DFT results

PBEsol on HSE06 geometries run on amorphous HfO₂/amorphous InGa₃Zn₂O₈ heterostructure, O vacancy with added N (charge +4; spin moment 1 μB; at the interface; nearest its centre are N at 0.0 Å, O at 1.3 Å and O at 1.4 Å) in a stack (remark: atoms' shifts narrowly missed their lab check; one small model of the interface; includes a wider rearrangement of the stack; atoms move off their sites) finished: initial-state O 1s binding-energy shift caused by the defect (one atom 1.3 Å from the defect's centre) = 2.71 eV, initial-state O 1s binding-energy shift caused by the defect (one atom 1.4 Å from the defect's centre) = 2.34 eV, initial-state Hf 4f binding-energy shift caused by the defect (one atom 2.4 Å from the defect's centre) = 0.51 eV, initial-state O 1s binding-energy shift caused by the defect (one atom 2.5 Å from the defect's centre) = 0.72 eV, initial-state O 1s binding-energy shift caused by the defect (one atom 2.6 Å from the defect's centre) = 0.40 eV, initial-state Hf 4f binding-energy shift caused by the defect (one atom 2.6 Å from the defect's centre) = 0.61 eV
PBEsol on HSE06 geometries run on amorphous SiO₂/amorphous InGaZnO₄ heterostructure, O vacancy (charge 0; 3.2 Å into the amorphous SiO2 from the interface; nearest its centre are Si at 1.3 Å, Si at 1.4 Å and O at 2.2 Å) in a stack (remark: atoms' shifts narrowly missed their lab check; one small model of the interface) finished: initial-state O 1s binding-energy shift caused by the defect (one atom 3.7 Å from the defect's centre) = 0.20 eV, initial-state Si 2p binding-energy shift caused by the defect (mean over 2 atoms 3.8 Å from the defect's centre) = 0.00 eV, initial-state Zn 2p binding-energy shift caused by the defect (one atom 3.9 Å from the defect's centre) = 0.09 eV, initial-state Si 2p binding-energy shift caused by the defect (one atom 4.0 Å from the defect's centre) = 0.03 eV
PBEsol on HSE06 geometries run on model 4 of the SiO₂/Si(001) interface, Si dangling bond (backed by three O) with added F (charge 0; 2.6 Å into the amorphous SiO2 from the interface; nearest its centre are F at 0.8 Å, Si at 0.8 Å and O at 2.0 Å) in a stack (remark: atoms' shifts narrowly missed their lab check; one small model of the interface) finished: initial-state O 1s binding-energy shift caused by the defect (one atom 4.2 Å from the defect's centre) = 0.06 eV, initial-state Si 2p binding-energy shift caused by the defect (one atom 4.2 Å from the defect's centre) = -0.06 eV, initial-state Si 2p binding-energy shift caused by the defect (one atom 4.4 Å from the defect's centre) = -0.05 eV
PBEsol on HSE06 geometries run on (100)-oriented orthorhombic Hf₀.₅Zr₀.₅O₂ on amorphous SiO₂, O vacancy with 2 La in place of Hf and Zr beside it (charge 0; 0.8 Å into the orthorhombic Hf0.5Zr0.5O2 from the interface; nearest its centre are La at 1.8 Å, O at 1.9 Å and La at 2.1 Å) in a stack (remark: atoms' shifts narrowly missed their lab check; one small model of the interface; the alloy is an ordered stand-in; includes a wider rearrangement of the stack; atoms move off their sites) finished: initial-state O 1s binding-energy shift caused by the defect (one atom 3.9 Å from the defect's centre) = -0.43 eV, initial-state O 1s binding-energy shift caused by the defect (one atom 4.0 Å from the defect's centre) = -0.36 eV, initial-state Si 2p binding-energy shift caused by the defect (one atom 4.1 Å from the defect's centre) = 0.12 eV, initial-state Si 2p binding-energy shift caused by the defect (one atom 4.3 Å from the defect's centre) = -0.14 eV, initial-state O 1s binding-energy shift caused by the defect (one atom 4.4 Å from the defect's centre) = 0.47 eV, initial-state O 1s binding-energy shift caused by the defect (one atom 4.6 Å from the defect's centre) = -0.33 eV
PBEsol on HSE06 geometries run on amorphous Al₂O₃/amorphous InGaZn₄O₇ heterostructure, O vacancy with added H (charge +3; 3.7 Å into the amorphous Al2O3 from the interface; nearest its centre are H at 0.0 Å, O at 1.0 Å and O at 1.7 Å) in a stack (remark: atoms' shifts narrowly missed their lab check; one small model of the interface; includes a wider rearrangement of the stack; atoms move off their sites; the passivant doesn't stay bonded at the defect; a lower structure may be missing) finished: initial-state O 1s binding-energy shift caused by the defect (mean over 2 atoms 3.3 Å from the defect's centre, the 2nd highest in value of 3 sorts there) = 0.79 eV, initial-state O 1s binding-energy shift caused by the defect (one atom 3.3 Å from the defect's centre, the highest in value of 3 sorts there) = 0.95 eV, initial-state O 1s binding-energy shift caused by the defect (one atom 3.6 Å from the defect's centre) = 0.54 eV
PBEsol on HSE06 geometries run on amorphous HfO₂/amorphous SiO₂ heterostructure, O vacancy with added H (charge -1; 1.5 Å into the amorphous HfO2 from the interface; nearest its centre are H at 0.0 Å, Hf at 2.0 Å and Hf at 2.1 Å) in a stack (remark: atoms' shifts narrowly missed their lab check; one small model of the interface) finished: initial-state O 1s binding-energy shift caused by the defect (one atom 2.6 Å from the defect's centre) = 0.00 eV, initial-state O 1s binding-energy shift caused by the defect (one atom 2.8 Å from the defect's centre) = -0.47 eV, initial-state O 1s binding-energy shift caused by the defect (one atom 2.9 Å from the defect's centre) = -0.01 eV, initial-state O 1s binding-energy shift caused by the defect (one atom 3.0 Å from the defect's centre) = -0.11 eV, initial-state O 1s binding-energy shift caused by the defect (one atom 3.1 Å from the defect's centre) = -0.27 eV, initial-state O 1s binding-energy shift caused by the defect (one atom 3.5 Å from the defect's centre) = -0.08 eV
PBEsol on HSE06+D3(BJ) geometries run on 1L MoS₂ covered by amorphous SiO₂, O dangling bond (backed by one Si) (charge -1; 1.5 Å into the amorphous SiO2 from the interface; nearest its centre are O at 0.0 Å, H at 1.4 Å and Si at 1.6 Å) in a stack (remark: atoms' shifts narrowly missed their lab check; one small model of the interface) finished: initial-state O 1s binding-energy shift caused by the defect (one atom 3.5 Å from the defect's centre) = -0.99 eV, initial-state S 2p binding-energy shift caused by the defect (one atom 3.5 Å from the defect's centre) = -0.43 eV, initial-state Si 2p binding-energy shift caused by the defect (one atom 3.5 Å from the defect's centre) = -1.08 eV, initial-state Si 2p binding-energy shift caused by the defect (one atom 3.7 Å from the defect's centre) = -1.01 eV, initial-state S 2p binding-energy shift caused by the defect (one atom 4.0 Å from the defect's centre) = -0.36 eV, initial-state Si 2p binding-energy shift caused by the defect (one atom 4.1 Å from the defect's centre) = -0.83 eV
PBEsol on HSE06 geometries run on amorphous Al₂O₃/amorphous InGaZnO₄ heterostructure, O vacancy with added H and F (charge +2; 0.1 Å into the amorphous Al2O3 from the interface; nearest its centre are F at 0.6 Å, H at 1.4 Å and Al at 2.0 Å) in a stack (remark: atoms' shifts narrowly missed their lab check; one small model of the interface; includes a wider rearrangement of the stack) finished: initial-state O 1s binding-energy shift caused by the defect (one atom 2.7 Å from the defect's centre, the lower in value of 2 sorts there) = -0.04 eV, initial-state O 1s binding-energy shift caused by the defect (one atom 2.7 Å from the defect's centre, the higher in value of 2 sorts there) = 0.73 eV, initial-state Al 2p binding-energy shift caused by the defect (one atom 2.9 Å from the defect's centre) = 0.17 eV, initial-state O 1s binding-energy shift caused by the defect (one atom 3.0 Å from the defect's centre) = -0.21 eV, initial-state O 1s binding-energy shift caused by the defect (one atom 3.1 Å from the defect's centre) = 0.73 eV, initial-state O 1s binding-energy shift caused by the defect (one atom 3.2 Å from the defect's centre) = 0.44 eV
PBEsol on HSE06 geometries run on SiO2 on Si3N4, Si dangling bond (backed by two N and one O) with As in place of the Si (charge -1; spin moment 1 μB; 0.1 Å into the amorphous Si3N4 from the interface; nearest its centre are As at 0.0 Å, N at 1.8 Å and O at 1.8 Å) in a stack (remark: atoms' shifts narrowly missed their lab check; one small model of the interface) finished: initial-state O 1s binding-energy shift caused by the defect (one atom 3.1 Å from the defect's centre, the higher in value of 2 sorts there) = -0.31 eV, initial-state O 1s binding-energy shift caused by the defect (one atom 3.2 Å from the defect's centre) = -0.64 eV, initial-state N 1s binding-energy shift caused by the defect (one atom 3.3 Å from the defect's centre) = -0.56 eV, initial-state Si 2p binding-energy shift caused by the defect (one atom 3.3 Å from the defect's centre) = -0.69 eV, initial-state Si 2p binding-energy shift caused by the defect (one atom 3.4 Å from the defect's centre, the 3rd highest in value of 3 sorts there) = -1.25 eV, initial-state Si 2p binding-energy shift caused by the defect (one atom 3.4 Å from the defect's centre, the 2nd highest in value of 3 sorts there) = -0.36 eV
PBEsol on HSE06 geometries run on amorphous HfO₂/amorphous InGaZnO₄ heterostructure, interstitial H (charge +1; 5.8 Å into the amorphous InGaZnO4 from the interface; nearest its centre are H at 0.0 Å, O at 1.0 Å and O at 1.8 Å) in a stack (remark: atoms' shifts narrowly missed their lab check; one small model of the interface) finished: initial-state O 1s binding-energy shift caused by the defect (one atom 2.8 Å from the defect's centre) = 0.22 eV, initial-state O 1s binding-energy shift caused by the defect (one atom 2.9 Å from the defect's centre) = 0.22 eV, initial-state Ga 2p binding-energy shift caused by the defect (one atom 2.9 Å from the defect's centre) = 0.27 eV, initial-state O 1s binding-energy shift caused by the defect (one atom 3.0 Å from the defect's centre) = 0.28 eV, initial-state O 1s binding-energy shift caused by the defect (one atom 3.2 Å from the defect's centre) = 0.26 eV, initial-state In 3d binding-energy shift caused by the defect (one atom 3.3 Å from the defect's centre) = 0.23 eV
PBEsol on r2SCAN geometries run on orthorhombic Hf0.5Zr0.5O2 between TiN(111) electrodes with 5.6 more O per nm², Si on Zr's site (3.2 Å into the orthorhombic Hf0.5Zr0.5O2 from the electrode's outer plane that the polarization points away from; nearest its centre are Si at 0.0 Å, O at 1.6 Å and O at 1.6 Å) in a stack (remark: atoms' shifts narrowly missed their lab check; one small model of the interface; the oxide has a head-to-head domain wall) finished: initial-state O 1s binding-energy shift caused by the defect (one atom 1.6 Å from the defect's centre, the 3rd highest in value of 3 sorts there) = 0.03 eV, initial-state O 1s binding-energy shift caused by the defect (one atom 1.6 Å from the defect's centre, the 2nd highest in value of 3 sorts there) = 0.22 eV, initial-state O 1s binding-energy shift caused by the defect (one atom 1.6 Å from the defect's centre, the highest in value of 3 sorts there) = 0.43 eV, initial-state O 1s binding-energy shift caused by the defect (one atom 1.7 Å from the defect's centre) = 0.08 eV, initial-state Hf 4f binding-energy shift caused by the defect (one atom 3.0 Å from the defect's centre) = -0.01 eV, initial-state O 1s binding-energy shift caused by the defect (one atom 3.1 Å from the defect's centre, the lower in value of 2 sorts there) = -0.61 eV
PBEsol on HSE06 geometries run on HfO₂/SiO₂ gate stack on Si(001), O vacancy (charge +2; 0.5 Å into the amorphous SiO2 from the SiO2/HfO2 interface nearest the channel's upper face; nearest its centre are O at 1.5 Å, Si at 1.9 Å and O at 1.9 Å) in a stack (remark: atoms' shifts narrowly missed their lab check; one small model of the interface; includes a wider rearrangement of the stack; the defect has rebonded away from its first site) finished: initial-state O 1s binding-energy shift caused by the defect (one atom 1.5 Å from the defect's centre) = 0.70 eV, initial-state Si 2p binding-energy shift caused by the defect (one atom 1.9 Å from the defect's centre) = 0.30 eV, initial-state O 1s binding-energy shift caused by the defect (one atom 1.9 Å from the defect's centre) = 1.21 eV, initial-state O 1s binding-energy shift caused by the defect (one atom 2.0 Å from the defect's centre) = 0.37 eV, initial-state Hf 4f binding-energy shift caused by the defect (one atom 2.2 Å from the defect's centre) = 0.56 eV, initial-state O 1s binding-energy shift caused by the defect (one atom 2.5 Å from the defect's centre) = 0.62 eV
PBEsol on HSE06 geometries run on HfO₂/Ge(001), Ge dangling bond (backed by three Ge) with added F (charge 0; 0.1 Å into the amorphous HfO2 from the interface; nearest its centre are F at 0.9 Å, Ge at 0.9 Å and Ge at 2.6 Å) in a stack (remark: atoms' shifts narrowly missed their lab check; one small model of the interface; includes a wider rearrangement of the stack; atoms move off their sites) finished: initial-state O 1s binding-energy shift caused by the defect (one atom 3.9 Å from the defect's centre, the lower in value of 2 sorts there) = 0.12 eV, initial-state O 1s binding-energy shift caused by the defect (one atom 3.9 Å from the defect's centre, the higher in value of 2 sorts there) = 0.22 eV, initial-state Ge 2p binding-energy shift caused by the defect (one atom 4.0 Å from the defect's centre) = -0.17 eV, initial-state Hf 4f binding-energy shift caused by the defect (one atom 4.1 Å from the defect's centre) = 0.27 eV, initial-state O 1s binding-energy shift caused by the defect (one atom 4.2 Å from the defect's centre) = 0.08 eV, initial-state Ge 2p binding-energy shift caused by the defect (one atom 4.2 Å from the defect's centre) = -0.65 eV
PBEsol on HSE06 geometries run on SiO₂ on the basal planes of 4H-SiC, O vacancy (charge 0; 2.7 Å into the amorphous SiO2 from the interface at the Si face (0001) of 4H-SiC; nearest its centre are Si at 1.3 Å, Si at 1.4 Å and O at 2.3 Å) in a stack (remark: atoms' shifts narrowly missed their lab check; one small model of the interface) finished: initial-state O 1s binding-energy shift caused by the defect (one atom 3.2 Å from the defect's centre) = 0.03 eV, initial-state O 1s binding-energy shift caused by the defect (one atom 3.4 Å from the defect's centre) = -0.01 eV, initial-state Si 2p binding-energy shift caused by the defect (one atom 3.5 Å from the defect's centre) = -0.05 eV, initial-state O 1s binding-energy shift caused by the defect (one atom 3.5 Å from the defect's centre) = -0.03 eV, initial-state C 1s binding-energy shift caused by the defect (one atom 3.7 Å from the defect's centre) = 0.03 eV, initial-state Si 2p binding-energy shift caused by the defect (one atom 3.8 Å from the defect's centre, the lower in value of 2 sorts there) = -0.01 eV